Computed values

SiC (P63mc), Ga on Si's site at the Si core of the basal 90° Shockley partial, 4H polytype, Burgers vector 1/3⟨1-100⟩, line along ⟨11-20⟩, glide plane (0001), core structure: glide set, with the single-period reconstruction, one defect per 12.3 Å of line / r²SCAN / shortest interatomic distance to Ga at the core in charge state -1: 2.02 Å / Löwdin atomic charge of Ga at the dislocation core (defect charge state -1): 0.54 e / lowest-energy site to core center distance (q = -1): 2.4 Å / Voronoi excess volume, before segregation, of its most favourable core site at charge -1: 6.2 %
silicon (Fd$\bar{3}$m, no. 227), interstitial Ga at the full screw dislocation core, Burgers vector 1/2⟨110⟩, line along ⟨110⟩, core structure: glide set, reconstructed with a double period, one defect per 15.4 Å of line / r²SCAN / nearest-neighbor distance of Ga in bulk, q = +1: 2.48 Å / Lowdin charge of Ga, bulk defect in charge state +1: -0.04 e
aluminum (Fm$\bar{3}$m, no. 225), Ga solute substituting for Al at the 60° dislocation with Burgers vector 1/2⟨110⟩, b = 1/2⟨110⟩, ξ ∥ ⟨110⟩, (111) glide plane, defect repeated periodically every 8.5 Å along the line / GGA-PBEsol / distance between Ga and its closest neighboring atom at the core: 2.73 Å / Löwdin atomic charge of Ga at the dislocation core: -0.21 e / lowest-energy site to core center distance: 2.9 Å / excess Voronoi volume of the lowest-energy site, evaluated in the undecorated dislocation core: 8.2 %
single interstitial Ga atom in a-LaAlO$_{3}$, charge state +2, averaged over the lowest-energy site in each cell / r²SCAN (remark: this method missed its lab check; a learned potential made the glass) / distance between Ga and the closest atom: 1.88 Å
single Ga interstitial in amorphous SiO$_{2}$ containing one OH group for every six Si atoms, charge state +2, averaged over the lowest-energy site in each cell / r²SCAN (remark: this method missed its lab check; the glass is a bond-switching model) / distance between Ga and the closest atom: 2.00 Å